First-principles data

Formula; Space group; System; Method; Remark; Result
Ag3CuCl4; I-42m; biaxially strained by +1.2% in the (100) plane; MACE-MPA-0 (machine-learned potential); -; "energy relative to the unstrained cell 0.311 meV/atom; mean in-plane stress, positive in tension 0.167 GPa"
Mn3Si; Pm-3m; -; DFT (r2SCAN); -; lowest optical phonon at the zone centre (negative if imaginary) 255.2 cm⁻¹
Sn3InO; Pm-3m; biaxially strained by -2% in the (001) plane; hybrid DFT (HSE06); -; lowest optical phonon at the zone centre (negative if imaginary) -219.2 cm⁻¹
BaCuAlSi2; I-4m2; -; HISS; without LO-TO splitting; highest zone-center phonon frequency 384 cm⁻¹
SeF4; P21; at 2 GPa; rev-vdW-DF2; -; computed band gap 4.5 eV
Pb7Se6Te; R3m; -; DFT (r2SCAN); -; mean electron effective mass 0.44 electron masses
Au2AsPSe8; P1; -; HSE06+D3(BJ); -; formation energy 0.0 eV per atom
Rb2NaIrO6; Fm-3m; -; DFT (PBEsol); -; computed smallest direct gap 0.333 eV
Li2MgBr4; Cmmm; +2.25% shear strain between [100] and [001]; DFT (PBEsol); without LO-TO splitting; highest zone-center phonon frequency 345 cm⁻¹
A15 Mo3Ir; -; at 7.5 gigapascals; hybrid DFT (HSE06); -; volume 15 Å³ per atom
ordered Ga0.5Al0.5BSb2; Amm2; -; DFT (PBEsol); -; lowest optical phonon at the zone centre (negative if imaginary) 49.02 cm⁻¹
BaPdO3; P63mc; -; DFT (r2SCAN); -; "mean electronic relative permittivity 5.292; long-wavelength refractive index (mean over directions) 2.300"
K5InO2S; P4/mmm; -; SevenNet-l3i5 (machine-learned potential); -; formation energy -1.0 eV per atom
ordered Cd0.25Mg0.5Zn0.25Se0.25Te0.75; Amm2; -; DFT (PBEsol); without LO-TO splitting; highest zone-center phonon frequency 278 cm⁻¹
Mg4AuGa; I422; -; PET-OMat-S (machine-learned potential); -; "elastic constant C44 21.72 GPa; Poisson's ratio (Hill average) 0.348; longitudinal speed of sound in a polycrystal 4.042 km/s; transverse speed of sound in a polycrystal 1.950 km/s; elastic Debye temperature 238.6 K"
Au2HgGeTe4; I-42m; -; DFT (r2SCAN); -; lowest optical phonon at the zone centre (negative if imaginary) 10.04 cm⁻¹
Rb2VF4; I4/mmm; biaxially strained by -1% in the (001) plane; LC-ωPBE; -; "largest spin moment on one atom 2.433 μB; energy relative to the unstrained cell 1.257 meV/atom; mean in-plane stress, positive in tension -1.178 GPa"
Ca2LaNbO6; R3; at 16 gigapascals; optB88-vdW; -; volume 13 Å³ per atom
ordered Ta0.5Nb0.5W5; P-1; -; DFT (r2SCAN); -; "density of states within about 0.4 eV of the Fermi level 0.365 states/eV per atom; highest zone-centre vibration of the computed cell 255.9 cm⁻¹; energy of mixing from TaW5 and NbW5 in the C2/m structure 0.056 meV/atom"
Fr3CsBr4I4; Amm2; -; PET-MAD-S 1.6 (machine-learned potential); -; "shear modulus (Hill average) 4.82 GPa; Young's modulus (Hill average) 12.39 GPa; Poisson's ratio (Hill average) 0.286; longitudinal speed of sound in a polycrystal 1.872 km/s; transverse speed of sound in a polycrystal 1.025 km/s; elastic Debye temperature 92.86 K"
ThCr2Si2-type BaRh2As2; -; -; hybrid DFT (HSE06); -; density of states within about 0.2 eV of the Fermi level 0.444 states/eV per atom
Ta3N2; R-3c; -; DFT (PBEsol); -; computed band gap 0.0 eV
CaPbTe2; R-3m; -; DFT (PBEsol); -; long-wavelength refractive index (mean over directions) 3.323
Mg2AgSb; Fm-3m; -; DFT (LDA); -; lowest optical phonon at the zone centre (negative if imaginary) 67.24 cm⁻¹